Relaxed structures from a DFT study of these cases:
- bis(acetylacetonato)dicarbonylruthenium adsorbed on a full inhibitor layer of acetic acid (bound by AcOH → C2H3O2* + ½ H2; 7.6 per nm²) on bare Ru(0001)
- the reaction [C2H3O2]* + Ru(acac)2(CO)2 → [C2H3O2]Ru(acac)2(CO)* + CO (Ru(acac)2(CO)2 = bis(acetylacetonato)dicarbonylruthenium) at a full inhibitor layer of acetic acid (bound by AcOH → C2H3O2* + ½ H2; 7.6 per nm²) on bare Ru(0001)
- the reaction Ru(acac)2(CO)2 → Ru(acac)2(CO)* + CO* (Ru(acac)2(CO)2 = bis(acetylacetonato)dicarbonylruthenium) at a full inhibitor layer of acetic acid (bound by AcOH → C2H3O2* + ½ H2; 7.6 per nm²) on bare Ru(0001)
- the reaction Ru(acac)2(CO)2 → Ru(acac)(CO)2* + acac* (Ru(acac)2(CO)2 = bis(acetylacetonato)dicarbonylruthenium) at a full inhibitor layer of acetic acid (bound by AcOH → C2H3O2* + ½ H2; 7.6 per nm²) on bare Ru(0001)
- bis(acetylacetonato)dicarbonylruthenium adsorbed on a full inhibitor layer of acetic acid (bound by AcOH → C2H3O2* + ½ H2; 7.6 per nm²), less one molecule per cell, on bare Ru(0001)
- the reaction Ru(acac)2(CO)2 → Ru(acac)2(CO)* + CO* (Ru(acac)2(CO)2 = bis(acetylacetonato)dicarbonylruthenium) at a full inhibitor layer of acetic acid (bound by AcOH → C2H3O2* + ½ H2; 7.6 per nm²), less one molecule per cell, on bare Ru(0001)
- the reaction [C2H3O2]* + Ru(acac)2(CO)2 → [C2H3O2]Ru(acac)2(CO)* + CO (Ru(acac)2(CO)2 = bis(acetylacetonato)dicarbonylruthenium) at a full inhibitor layer of acetic acid (bound by AcOH → C2H3O2* + ½ H2; 7.6 per nm²), less one molecule per cell, on bare Ru(0001)
- the reaction Ru(acac)2(CO)2 → Ru(acac)(CO)2* + acac* (Ru(acac)2(CO)2 = bis(acetylacetonato)dicarbonylruthenium) at a full inhibitor layer of acetic acid (bound by AcOH → C2H3O2* + ½ H2; 7.6 per nm²), less one molecule per cell, on bare Ru(0001)

They can include metastable forms and reference structures, such as a clean host or a free molecule. Learned potentials proposed many of the starting structures, and made any amorphous part.

A slab (C34H47O28Ru101), relaxed in r2SCAN+rVV10 with the first 50 atoms held:
210
Lattice="13.485 0 0 -6.7425 11.6784 0 0 0 30" pbc="T T F"
Ru 0 1.557 6
Ru 2.697 1.557 6
Ru 5.394 1.557 6
Ru 8.091 1.557 6
Ru 10.788 1.557 6
Ru -1.349 3.893 6
Ru 1.348 3.893 6
Ru 4.045 3.893 6
Ru 6.742 3.893 6
Ru 9.439 3.893 6
Ru -2.697 6.229 6
Ru 0 6.229 6
Ru 2.697 6.229 6
Ru 5.394 6.229 6
Ru 8.091 6.229 6
Ru -4.046 8.564 6
Ru -1.349 8.564 6
Ru 1.348 8.564 6
Ru 4.045 8.564 6
Ru 6.742 8.564 6
Ru -5.394 10.9 6
Ru -2.697 10.9 6
Ru 0 10.9 6
Ru 2.697 10.9 6
Ru 5.394 10.9 6
Ru 1.348 0.779 8.126
Ru 4.045 0.779 8.126
Ru 6.742 0.779 8.126
Ru 9.439 0.779 8.126
Ru 12.136 0.779 8.126
Ru 0 3.114 8.126
Ru 2.697 3.114 8.126
Ru 5.394 3.114 8.126
Ru 8.091 3.114 8.126
Ru 10.788 3.114 8.126
Ru -1.349 5.45 8.126
Ru 1.348 5.45 8.126
Ru 4.045 5.45 8.126
Ru 6.742 5.45 8.126
Ru 9.439 5.45 8.126
Ru -2.697 7.786 8.126
Ru 0 7.786 8.126
Ru 2.697 7.786 8.126
Ru 5.394 7.786 8.126
Ru 8.091 7.786 8.126
Ru -4.046 10.121 8.126
Ru -1.349 10.121 8.126
Ru 1.348 10.121 8.126
Ru 4.045 10.121 8.126
Ru 6.742 10.121 8.126
Ru 0.005 1.563 10.246
Ru 4.052 3.886 10.249
Ru 2.688 6.227 10.245
Ru 5.391 6.223 10.242
Ru -4.045 8.556 10.246
Ru 4.047 8.565 10.243
Ru 6.748 8.562 10.246
Ru -5.394 10.9 10.244
Ru 5.395 10.907 10.24
Ru 2.703 1.553 10.26
Ru 5.399 1.551 10.261
Ru 8.093 1.557 10.268
Ru 10.789 1.561 10.26
Ru -1.351 3.892 10.257
Ru 1.351 3.897 10.254
Ru 6.748 3.893 10.26
Ru 9.437 3.897 10.277
Ru -2.712 6.22 10.258
Ru -0.004 6.232 10.253
Ru 8.092 6.223 10.257
Ru -1.349 8.566 10.256
Ru 1.353 8.569 10.255
Ru -2.698 10.897 10.26
Ru -0.002 10.902 10.264
Ru 2.697 10.905 10.263
Ru 5.422 7.796 12.241
Ru 6.728 10.095 12.25
Ru 1.351 0.736 12.292
Ru 4.068 0.785 12.309
Ru 6.778 0.755 12.311
Ru 9.489 0.795 12.321
Ru 12.14 0.779 12.281
Ru 0.035 3.109 12.293
Ru 2.674 3.121 12.291
Ru 5.395 3.081 12.301
Ru 8.091 3.111 12.297
Ru 10.805 3.148 12.309
Ru -1.369 5.443 12.285
Ru 4.044 5.446 12.269
Ru 1.336 5.483 12.298
Ru 6.695 5.475 12.298
Ru -2.694 7.796 12.287
Ru 0.026 7.776 12.289
Ru 2.74 7.806 12.289
Ru 8.071 7.792 12.274
Ru -4.094 10.115 12.287
Ru -1.376 10.095 12.308
Ru 1.342 10.138 12.306
Ru 4.074 10.09 12.288
Ru 9.374 5.452 12.356
O 12.03 0.73 14.322
O 2.478 3.119 14.349
O -1.448 5.327 14.327
O 4.143 5.478 14.306
O 6.373 5.71 14.336
O 0.172 7.64 14.334
O -2.643 7.949 14.321
O 1.323 0.457 14.364
O 6.952 0.581 14.371
O 9.788 0.82 14.398
O 4.181 0.936 14.382
O 5.311 2.879 14.361
O 0.24 3.062 14.353
O 10.962 3.364 14.371
O 1.292 5.698 14.361
O 9.144 5.671 14.425
O 2.994 7.949 14.37
O 4.195 9.837 14.363
O -1.545 9.905 14.361
O -4.415 10.136 14.352
O 1.278 10.287 14.379
H 7.708 3.478 14.476
C 10.93 0.759 14.94
C 4.756 1.905 14.949
C 1.36 3.037 14.93
C -1.963 4.349 14.934
C 5.242 5.602 14.904
C 0.763 6.694 14.924
C -2.125 8.928 14.922
C 3.633 8.867 14.949
C -4.992 11.098 14.938
C 0.74 11.272 14.956
C 8.186 3.708 15.445
C 8.645 5.138 15.472
H 9.03 3.03 15.572
H 7.446 3.524 16.222
C 11.025 0.706 16.434
C 4.795 1.932 16.448
C 1.381 2.899 16.423
C -1.909 4.393 16.424
C 5.23 5.637 16.385
C 0.805 6.778 16.419
C 3.797 8.798 16.441
C -2.191 8.931 16.415
C -5.21 10.968 16.418
O 8.591 5.806 16.542
C 0.694 11.28 16.454
H 2.087 2.119 16.698
H -0.863 4.403 16.732
H 5.626 4.69 16.75
H 1.03 7.803 16.715
H 4.86 8.85 16.685
H -5.228 9.916 16.704
H 4.726 11.428 16.713
H -6.135 11.472 16.697
H 7.799 0.558 16.833
H 11.701 1.489 16.773
H 5.824 2.051 16.788
H 0.394 2.649 16.802
H 4.233 2.799 16.795
H -2.371 5.314 16.78
H 4.219 5.776 16.759
H 1.544 6.093 16.83
H 5.903 6.41 16.754
H -0.185 6.529 16.804
H 3.375 7.883 16.844
H -2.836 8.133 16.78
H -1.178 8.797 16.798
H -2.549 9.9 16.761
H -0.347 11.169 16.762
H 10.059 0.827 16.914
H 4.371 1.022 16.868
H 11.075 3.539 16.868
H 1.724 3.837 16.866
H 3.314 9.663 16.897
H 1.278 10.462 16.868
H -4.386 11.45 16.948
O 9.479 2.601 18.62
C 9.122 3.707 18.58
Ru 8.466 5.389 18.621
O -3.18 6.301 18.641
H 3.923 4.083 18.742
H 6.667 9.631 18.69
O 6.575 4.606 18.803
O 7.685 7.333 18.8
H -1.239 7.966 18.869
H -0.532 6.377 19.131
C 5.613 5.241 19.341
C 6.522 7.574 19.252
O -3.436 9.712 19.441
C 6.196 9.029 19.468
H 5.123 9.215 19.484
C 5.546 6.621 19.575
C -1.195 7.129 19.566
C 4.415 4.391 19.669
C -2.568 6.536 19.731
H 4.623 6.996 19.997
H 4.744 3.482 20.175
H 3.691 4.917 20.288
C -4.052 9.414 20.338
H 6.615 9.35 20.426
H -0.773 7.462 20.512
O 8.301 5.344 20.639
C -3.036 6.305 21.03
C 9.21 5.774 21.413
H -2.377 6.602 21.834
C 8.886 5.654 22.876
H 7.841 5.913 23.039
H 9.017 4.613 23.184
H 9.526 6.282 23.491

A slab (C33H47O27Ru101), relaxed in r2SCAN+rVV10 with the first 50 atoms held:
208
Lattice="13.485 0 0 -6.7425 11.6784 0 0 0 30" pbc="T T F"
Ru 0 1.557 6
Ru 2.697 1.557 6
Ru 5.394 1.557 6
Ru 8.091 1.557 6
Ru 10.788 1.557 6
Ru -1.349 3.893 6
Ru 1.348 3.893 6
Ru 4.045 3.893 6
Ru 6.742 3.893 6
Ru 9.439 3.893 6
Ru -2.697 6.229 6
Ru 0 6.229 6
Ru 2.697 6.229 6
Ru 5.394 6.229 6
Ru 8.091 6.229 6
Ru -4.046 8.564 6
Ru -1.349 8.564 6
Ru 1.348 8.564 6
Ru 4.045 8.564 6
Ru 6.742 8.564 6
Ru -5.394 10.9 6
Ru -2.697 10.9 6
Ru 0 10.9 6
Ru 2.697 10.9 6
Ru 5.394 10.9 6
Ru 1.348 0.779 8.126
Ru 4.045 0.779 8.126
Ru 6.742 0.779 8.126
Ru 9.439 0.779 8.126
Ru 12.136 0.779 8.126
Ru 0 3.114 8.126
Ru 2.697 3.114 8.126
Ru 5.394 3.114 8.126
Ru 8.091 3.114 8.126
Ru 10.788 3.114 8.126
Ru -1.349 5.45 8.126
Ru 1.348 5.45 8.126
Ru 4.045 5.45 8.126
Ru 6.742 5.45 8.126
Ru 9.439 5.45 8.126
Ru -2.697 7.786 8.126
Ru 0 7.786 8.126
Ru 2.697 7.786 8.126
Ru 5.394 7.786 8.126
Ru 8.091 7.786 8.126
Ru -4.046 10.121 8.126
Ru -1.349 10.121 8.126
Ru 1.348 10.121 8.126
Ru 4.045 10.121 8.126
Ru 6.742 10.121 8.126
Ru 0.005 1.563 10.246
Ru 4.052 3.886 10.249
Ru 2.688 6.227 10.245
Ru 5.391 6.222 10.242
Ru -4.045 8.557 10.246
Ru 4.047 8.565 10.244
Ru 6.748 8.563 10.246
Ru -5.394 10.899 10.244
Ru 5.395 10.907 10.24
Ru 2.703 1.553 10.26
Ru 5.399 1.551 10.262
Ru 8.092 1.557 10.268
Ru 10.789 1.561 10.26
Ru -1.352 3.892 10.257
Ru 1.351 3.897 10.253
Ru 6.748 3.893 10.26
Ru 9.437 3.897 10.277
Ru -2.711 6.22 10.258
Ru -0.004 6.232 10.253
Ru 8.093 6.223 10.256
Ru -1.348 8.567 10.257
Ru 1.352 8.569 10.255
Ru -2.698 10.897 10.261
Ru -0.002 10.902 10.265
Ru 2.697 10.906 10.263
Ru 5.422 7.797 12.241
Ru 6.728 10.095 12.25
Ru 1.351 0.736 12.291
Ru 4.068 0.785 12.31
Ru 6.777 0.755 12.312
Ru 9.488 0.795 12.321
Ru 12.14 0.779 12.28
Ru 0.034 3.11 12.292
Ru 2.673 3.121 12.291
Ru 5.394 3.082 12.301
Ru 8.091 3.111 12.3
Ru 10.805 3.147 12.309
Ru -1.369 5.443 12.285
Ru 4.044 5.446 12.27
Ru 1.336 5.482 12.295
Ru 6.695 5.478 12.295
Ru -2.694 7.796 12.286
Ru 0.026 7.776 12.291
Ru 2.74 7.806 12.29
Ru 8.072 7.792 12.273
Ru -4.094 10.115 12.288
Ru -1.376 10.094 12.311
Ru 1.341 10.137 12.305
Ru 4.074 10.09 12.287
Ru 9.375 5.451 12.355
O 12.029 0.73 14.322
O 0.237 3.061 14.349
O -1.447 5.326 14.329
O 4.147 5.483 14.31
O 6.375 5.738 14.331
O 0.176 7.635 14.34
O -2.648 7.944 14.319
O 1.323 0.459 14.363
O 6.95 0.579 14.374
O 9.787 0.818 14.398
O 4.181 0.938 14.383
O 5.306 2.883 14.359
O 2.474 3.115 14.35
O 10.964 3.363 14.369
O 1.297 5.693 14.355
O 9.147 5.66 14.422
O 2.993 7.951 14.373
O 4.192 9.84 14.362
O -1.549 9.901 14.368
O -4.419 10.136 14.354
O 1.275 10.285 14.377
H 7.643 3.504 14.462
C 10.929 0.756 14.94
C 4.754 1.908 14.949
C 1.356 3.031 14.928
C -1.966 4.351 14.934
C 5.247 5.625 14.903
C 0.773 6.689 14.923
C -2.132 8.923 14.924
C -4.995 11.099 14.938
C 3.626 8.874 14.951
C 0.735 11.266 14.956
C 8.171 3.692 15.413
H 9.014 3.003 15.477
C 8.644 5.117 15.464
H 7.465 3.487 16.217
C 11.023 0.703 16.434
C 4.799 1.937 16.447
C 1.367 2.893 16.421
C -1.923 4.392 16.425
C 5.242 5.668 16.384
C 0.832 6.759 16.419
C 3.784 8.815 16.443
C -2.202 8.91 16.418
C -5.215 10.973 16.418
O 8.598 5.772 16.541
C 0.68 11.264 16.454
H 2.136 2.182 16.713
H -0.882 4.334 16.742
H 5.61 4.71 16.747
H 5.939 6.422 16.748
H 0.977 7.793 16.73
H 4.848 8.827 16.689
H -5.238 9.923 16.708
H -6.137 11.483 16.695
H 4.777 11.451 16.713
H 7.801 0.531 16.843
H 11.651 1.524 16.779
H 5.833 2.029 16.78
H 0.398 2.558 16.782
H 4.265 2.82 16.796
H -2.337 5.336 16.781
H 4.237 5.836 16.763
H 1.633 6.13 16.803
H -0.125 6.415 16.814
H -2.882 8.134 16.767
H -1.199 8.717 16.803
H -2.515 9.891 16.778
H -0.364 11.17 16.755
H 10.05 0.769 16.911
H 4.354 1.039 16.871
H 11.01 3.566 16.861
H 1.611 3.859 16.869
H 3.328 7.92 16.855
H 3.335 9.702 16.89
H 1.246 10.431 16.865
H -4.389 11.456 16.946
O 9.513 2.575 18.64
C 9.138 3.676 18.591
Ru 8.459 5.35 18.622
H 6.454 9.551 18.649
H 3.87 4.134 18.676
O -3.222 6.324 18.653
O 6.565 4.562 18.787
O 7.675 7.281 18.808
H -0.753 6.995 18.89
H -1.667 8.469 19.167
C 5.604 5.193 19.33
C 6.528 7.52 19.297
C 4.389 4.351 19.615
C 5.549 6.568 19.608
C -1.423 7.493 19.592
C 6.237 8.976 19.552
C -2.69 6.695 19.745
H 5.207 9.154 19.858
H 4.695 3.396 20.042
H 4.634 6.935 20.054
H 3.689 4.851 20.283
H 6.911 9.343 20.329
H -0.913 7.641 20.541
O 8.283 5.289 20.638
C -3.162 6.457 21.043
C 9.141 5.809 21.417
H -2.556 6.847 21.849
C 8.799 5.686 22.877
H 7.804 6.098 23.05
H 8.76 4.63 23.149
H 9.521 6.193 23.514
